Simulation summary

PBEsol on r²SCAN geometries gives copper interstitial at the I2 intrinsic stacking fault on the (0001) plane in CdS (P63mc) (defect charge of +1) (remark: not checked against measurements) a segregation energy (on the lowest site in the fault, negative if bound, from the side of the polar fault on which the guest's energy is lower) of -0.005 eV.

RPBE on r²SCAN geometries predicts that vacancy-mediated migration of Ag in TiAl3 (I4/mmm) (substitutional on the Al site, paired with an Al vacancy, chemical potentials limited by the elemental phases or spontaneous vacancy formation, competing compounds neglected) (remark: the same calculation in r2SCAN missed its lab check; diffusion in real samples may be far faster) has an activation energy of diffusion with equilibrium vacancies (Ti-rich) of 2.55 eV and an activation energy of diffusion with equilibrium vacancies (Al-rich) of 3.07 eV.

optB88-vdW//rev-vdW-DF2 gives the elementary step cyclo[C(O)CH2CHCHCHCH2CH2CH]* → cyclo[C(O)CH2CHCHCHCHCH2CH]* + H* on the Cu(111) surface (remark: the same calculation in rev-vdW-DF2 missed its lab check) an activation barrier from the adsorbed reactant of 0.84 eV.

r²SCAN gives an O atom (bonded to 1 In, 1 Ga and 1 Zn; 3.67 Å from the defect) at an O vacancy (charge 0; the missing O was bonded to 2 In and 1 Ga; nearest metals In at 1.5 Å, In at 1.6 Å, Ga at 2.9 Å, Ga at 3.1 Å and In at 3.4 Å) in amorphous In-Ga-Zn oxide (In:Ga:Zn = 3:1:2) (remark: not checked against measurements; a learned potential made the glass; it may ionize in a larger cell; includes a lasting rearrangement of the glass; with the core hole its sign may differ) an initial-state O 1s binding-energy shift (relative to its element's mean in the defect-free film) of -0.31 eV and an initial-state O 1s binding-energy shift (relative to the same atom without the defect) of -0.11 eV.

a collision-limit estimate on r²SCAN-D4//PBE0-D3(BJ) gives the gas-phase reaction ZrCl4(OH2) → ZrCl4 + H2O (remark: not checked against measurements) a log10 of an upper bound on the high-pressure rate constant in s⁻¹ (200 °C) of 9.6, a log10 of an upper bound on the high-pressure rate constant in s⁻¹ (300 °C) of 10.7 and a log10 of an upper bound on the high-pressure rate constant in s⁻¹ (400 °C) of 11.4.

DD-PBE0 on r²SCAN geometries predicts that an extra Rh atom in organosilicate glass (SiCOH) with one methyl group to each Si (charge -1, Fermi level at mid-gap, mean over cells' lowest sites) (remark: not checked against measurements; the glass is a bond-switching model) has a solution energy (against a free Rh atom) of 1.29 eV.

HSE predicts that an O atom (bonded to 1 Si at 1.65 Å; 0.0 Å from the defect's centre; 3.3 Å into the amorphous SiO2 from the interface at the Si face (0001) of 4H-SiC) at an O dangling bond (backed by one Si) (charge 0; spin moment 1 μB; 3.3 Å into the amorphous SiO2 from the interface at the Si face (0001) of 4H-SiC) in a stack of SiO2/4H-SiC stack with (0001) and (000-1) interfaces (remark: one small model of the interface) has an intrinsic-atomic-orbital (IAO) charge of O (ground state) of -0.49 e.

RPBE + Boltzmann transport with electron-phonon scattering gives Pt2Mo-type VNi2 (Immm) (axes a < b < c) (remark: the same calculation in r2SCAN missed its lab check) a phonon-limited resistivity at 295 K (along a) of 11.1 μΩ cm, a phonon-limited resistivity at 295 K (along b) of 14.7 μΩ cm, a phonon-limited resistivity at 295 K (along c) of 45.8 μΩ cm, a phonon-limited resistivity at 295 K (from the conductivity's mean over directions) of 16.7 μΩ cm and an electron mean free path at 295 K, as ρλ over the phonon-limited resistivity of 4.19 nm.

optB86b-vdW on r²SCAN geometries predicts that Ni substituting for N in ZrN (Fm-3m) (rich limits from the elemental reference phases or the onset of spontaneous vacancy formation, neglecting secondary compound phases) (remark: not checked against measurements) has a solution energy (Zr-rich, Ni from bulk Ni) of 1.32 eV and a solution energy (N-rich, Ni from bulk Ni) of 4.14 eV.

r²SCAN+rVV10 predicts that wurtzite AlN co-doped with Zn (16.7% of cation sites) and Hf (16.7% of cation sites) ((0001) film, +2% biaxial strain, one Al32Zn8Hf8N48 SQS) has a mean Born effective charge of N (perpendicular to c) of -2.67 e and a mean Born effective charge of N (along c) of -2.91 e.

HSE gives Mg substituting for Si in β-Si3N4 (charge 0, spin 1, about Cs symmetry, nucleus: N with 3 Si at 1.74 to 1.77 Å, 2.84 Å from the atom with the most spin, mean of 2 alike) a principal ¹⁴N hyperfine value (smallest in size) of 0.58 MHz, a principal ¹⁴N hyperfine value (middle in size) of 0.63 MHz, a principal ¹⁴N hyperfine value (largest in size) of 8.16 MHz and a core-polarization part of the isotropic ¹⁴N hyperfine coupling of -2.43 MHz.

LC-ωPBE-D3(BJ)/SMD//B3LYP-D4 with no outer waters predicts that the aqueous [SnF(OH)4(H2O)]⁻/[SnF(OH)2]⁻ redox couple (reduction consumes 2 H⁺ and 2 e⁻ and releases 3 H2O) (remark: the same calculation in ωB97M-V/SMD missed its lab check; the method's mean absolute error on like measurements is 0.44 V) has a standard reduction potential vs SHE of 0.20 V.